Calculated properties

Sn2Pb3Si3 in Cmm2, +1% biaxial strain in the (001) plane, other dimensions held by DFT-HSE06 → density of states within about 0.2 eV of the Fermi level 0.087 states/eV per atom, energy relative to the unstrained cell 2.161 meV/atom, mean in-plane stress, positive in tension 1.043 GPa